{"compound": "clean (0001) facet of Ru", "system": "inhibitor layer of CF3COOH (bound by CF3COOH → C2O2F3* + ½ H2), 1.57 nm² supercell", "method": "r2SCAN+rVV10", "remark": "this method missed its lab check on layers' densities and losses", "saturation uptake per unit area, until sites run out or further molecules gain over 1.1 eV less than the first [molecules per nm²]": 6.3}